Calculations on the aqueous equilibrium [Ba(H2O)9]²⁺ + F⁻ ⇌ [BaF(H2O)7]⁺ + 2 H2O with ωB97M-V/SMD//B3LYP-D4 with no outer waters (remark: this method missed its lab check; the method's mean absolute error on like measurements is 9.3 log units) yield a decadic logarithm of the complexation constant at 25 °C of 8.4 and a standard-state reaction Gibbs free energy (25 °C) of -47.9 kJ/mol. Calculations on the etch step (*O)SiF3 + HCl(g) → *OH + SiClF3(g) (HCl breaking the last Si-O back bond; once the site has reacted with 2 HF) on SiO2 (amorphous, free surface OH: 1.4 nm⁻²) (Si center with bond distances of 1.56, 1.57 and 1.58 Å to F and 1.59 Å to O before reaction, 1.59 Å bond cleaved, 1.45 nm² simulation cell) with transition-state theory on RPBE//r2SCAN+rVV10 (remark: r2SCAN+rVV10 missed its lab check on barriers; one patch of a glass that a learned potential made; one site of one small amorphous model; the surface is metastable, as it has a lower form) yield a decadic logarithm of the barrier-crossing frequency per vacant site in s⁻¹ from the gas at 1 Torr and 25 °C of -22.5, a decadic logarithm of the barrier-crossing frequency per vacant site in s⁻¹ from the gas at 1 Torr and 250 °C of -12.0 and a decadic logarithm of the barrier-crossing frequency per vacant site in s⁻¹ from the gas at 1 Torr and 600 °C of -6.4. With HSE06, we obtain for a complex of C on the Si site and C on the Si site in beta-silicon nitride (M_tot = 0 μ_B at q = -2, M_tot = 1 μ_B at q = -3, metastable state at q = -2) (remark: it has rearranged away from the named sites; one charge is never the lowest (negative U)) a ΔQ (-2/-3) of 3.89 amu^½ Å and a maximum atomic displacement between charge states -2 and -3 of 0.81 angstrom. Calculations on Nb diffusion via vacancies in cubic ruthenium aluminide (RuAl) [Pm-3m] (from substitutional Nb on the Ru sublattice plus an Ru vacancy, the most stable pair having Nb on an Al site) with PBEsol on r2SCAN geometries (remark: not checked against measurements; an upper bound; activation energies built on it missed their lab check) yield an Em (3D) of 2.84 eV and a maximum saddle-point energy of the dopant-moving jumps, with the lowest dopant–vacancy pair as zero of 1.89 eV. With r2SCAN, we obtain for S at the [1-210](20-21) STGB in hcp Ru (tilt axis [1-210], boundary plane (20-21)) (replacing Ru at the most open boundary site, coverage of one solute atom per 0.72 nm²) (remark: this method missed its lab check) a segregation energy from substitutional solution in bulk ruthenium (negative when the solute is bound) of -0.86 eV. With r2SCAN on HSE06 geometries, we obtain for a complex of C on the O site and Si on the Zr site in monoclinic zirconia [P21/c] (charge +1, spin 1/2, on the O site with 4 Zr at a mean 2.21 Å, about C1 symmetry, nucleus: Zr with 7 O at 2.02 to 2.41 Å, 3.39 Å from the atom with the most spin) (remark: this charge is never the stable one; the isotropic part lacks core polarization; in a test radical the isotropic part was over 25% off the all-electron value) a ⁹¹Zr anisotropic hyperfine coupling constant b (A∥ = a + 2b) of -1.70 MHz. Calculations on a top Sn atom (originally bonded to 5 O and 1 F) carrying 1 CF3COO (the surface has 1 F fewer) on fluorinated (110) surface of rutile SnO2 bearing 9.3 F atoms per nm² (1.29 nm² slab cell) with r2SCAN+rVV10 (remark: sensitive to the slab's thickness) yield an atoms-in-molecules (AIM) Bader charge of Sn of 2.61 e, a net Bader charge of all ligands of -0.64 e, an outward shift of the Sn atom of 0.00 angstrom, a minimum Sn-surface bond length of 2.08 angstrom and a number of surface atoms still bonded to the Sn atom of 5. With HSE06, we obtain for a complex of Mg on the Al site and a Cu interstitial defect in alpha-alumina [R-3c] (charge -1, spin 1/2, about C3 symmetry, nucleus: O with 4 Al at 1.85 to 1.98 Å, 3.39 Å from the atom with the most spin, mean of 3 alike) (remark: this charge is never the stable one) a ¹⁷O isotropic hyperfine coupling constant of -6.29 MHz, an electron–nuclear dipolar coupling constant T for ¹⁷O (A∥ = A_iso + 2T) of -0.46 MHz, a ¹⁷O NQCC of 2.61 MHz, a quadrupolar asymmetry parameter ηQ of 0.40, an integrated spin magnetization in the atom's Voronoi volume of 0.004 electrons and a s-orbital spin population in the atom's PAW sphere of 0.001 electrons.